DFT results

We ran r2SCAN meta-GGA on the Cr-Ni-Ir compound CrNi6Ir [I4/mmm] and found that its net moment is 0.15 μB/atom. When the Ni-Pt-Cu compound Ni2PtCu3 [R-3m] is calculated with r2SCAN meta-GGA, the mean Bader basin volume (Ni) is 11.1 Å³, the mean Bader basin volume (Pt) is 17.1 Å³ and the mean Bader basin volume (Cu) is 10.7 Å³. We ran r2SCAN meta-GGA on the Hf-Ti-Pd-Sn compound HfTiPd2Sn2 [Pm] and found that its elastic constant (C44) is 67.3 GPa, its elastic constant (C55) is 67.7 GPa, its elastic constant (C66) is 45.8 GPa, its elastic constant (C15) is 0.1 GPa, its elastic constant (C25) is 0.0 GPa and its elastic constant (C35) is -0.1 GPa. When the Mg-Ni-Rh compound Mg2Ni3Rh [P63/mmc] is calculated with r2SCAN meta-GGA, the width of hyperbolic range is 0.00 eV and the mean interband ε2 from 800 to 2500 nm is 49. We ran r²SCAN+U on CsLuNiO3 (cesium lutetium nickel oxide) [Cmcm] and found that its field gradient Vzz (Cs) is 12.3 ×10²¹ V/m², its field gradient's asymmetry (Cs) is 0.39, its quadrupole coupling size (Cs) is 1.02 MHz, its highest NQR line (Cs) is 0.215 MHz, its field gradient Vzz (Lu) is 19.1 ×10²¹ V/m² and its field gradient's asymmetry (Lu) is 0.76. We ran r²SCAN+rVV10 on C10H18MgN12O6 [P-1] and found that its mean Bader basin volume (Mg) is 4.6 Å³, its mean Bader basin volume (C) is 8.6 Å³, its mean Bader basin volume (O) is 17.7 Å³, its mean Bader basin volume (N) is 13.7 Å³ and its mean Bader basin volume (H) is 3.1 Å³. When MgMn2AuN (magnesium manganese gold nitride) [P4/mmm] is calculated with r2SCAN meta-GGA, the sizes of spin moments (with spin-orbit coupling, Mn) is 3.39 μB. We ran r2SCAN meta-GGA on the Zr-Nb-Zn compound Zr2NbZn [P4/mmm] and found that its interband ε2 (3 eV) is 17 and its interband ε2 (5 eV) is 11. We ran r²SCAN+rVV10 on ErSCl [Pmmn] and found that its bulk over shear modulus is 1.61, its longitudinal sound speed is 3.41 km/s, its transverse sound speed is 1.99 km/s, its mean sound speed is 2.21 km/s, its Debye temperature is 223 K and its minimum lattice thermal conductivity is 0.47 W/(m K). We ran r2SCAN meta-GGA on the Ca-Pd-Al compound Ca3Pd4Al4 [I-43m] and found that its energy of formation is -0.73 eV/atom. We ran r2SCAN meta-GGA on the Y-Ag-Zn compound Y3Ag2Zn4 [C2/m] and found that its states at the Fermi level per eV per atom of its element (Y 4d) is 1.23, its states at the Fermi level per eV per atom of its element (Ag 4d) is 0.059 and its states at the Fermi level per eV per atom of its element (Zn 3d) is 0.010. We ran r2SCAN meta-GGA on ZnAu2F8 (zinc gold fluoride) [P4/mcc] and found that its energy of formation is -1.56 eV/atom.